With r²SCAN, we obtain for Fe-site Mn in WFeCo$_{2}$ (P4/mmm) (substitution level 1/8) (remark: doubtful: the cells may be in different spin or electronic states, so their differences needn't come from the stated change) a ΔE$_{sub}$ of -2.35 eV.
Calculations on Ru-site Co in YRuGa$_{5}$ (P4/mmm) (substitution level 1/4) with HSE yield a DOS within ~0.4 eV of E$_{F}$ of 0.259 states/eV per atom.
With r2SCAN+SOC, we obtain for a neutral Al-site vacancy in PdCuAl$_{2}$ (P4/mmm) (32-atom simulation cell, with respect to the elemental phases) (remark: doubtful: it includes the strain energy of another functional's geometry) a formation energy E$_{f}$ of 1.34 eV.
Calculations on Hf-site Bi in hafnium germanate (HfGeO$_{4}$) (C2/c) (substitution level 1/4) with r²SCAN yield a total magnetic moment per cell of 0.957 μB and a largest atomic spin magnetic moment of 0.193 μB.
With HSE, we obtain for Ca$_{2}$CrSbO$_{6}$ (010) (P2$_{1}$/c) (11.0 Å thick film) a calculated energy gap of 1.80 eV.
With GGA-PBEsol, we obtain for the (001) surface of RhCo (I41/amd) (12.9 Å film) an average nearest-neighbor distance ⟨d$_{NN}$⟩ of 2.523 Å, a height difference between the highest and lowest nuclei in the film of 11.04 Å and a shortest interatomic distance of 2.469 Å.
With GGA-PBEsol, we obtain for a (100) slab of YbAu$_{2}$Si$_{2}$ (thickness of about 11 Å, with substitution of the outermost Au by Ag) an average nearest-neighbor distance ⟨d$_{NN}$⟩ of 2.551 Å, a thickness between the outermost atoms of 8.724 Å and a distance from a substituent to the closest unsubstituted atom of the slab of 2.484 Å.
Calculations on VGeSb (100) (P4/nmm) (9.0 Å thick film) with HSE (remark: doubtful) yield a workfunction of 4.27 eV.
Calculations on the neutral In self-interstitial in Y$_{6}$RhIn$_{2}$ (P$\bar{6}$2m) (27-atom supercell) with HSE yield a DOS within ~0.4 eV of E$_{F}$ of 0.797 states/eV per atom.
With r²SCAN, we obtain for Fe$_{6}$CoPd$_{5}$ (001) (Immm) (5.6 Å thick film) a workfunction of 4.53 eV.
With r2SCAN+SOC, we obtain for FrAgSnCl$_{4}$F$_{2}$ (C2) an electron effective mass of 0.72 mₑ.
With HSE, we obtain for C-site N (next to 3 Hf and 1 Ta) in HfTaSi$_{2}$C$_{4}$ (P3m1) (25% N substitution) a DOS within ~0.4 eV of E$_{F}$ of 0.189 states/eV per atom.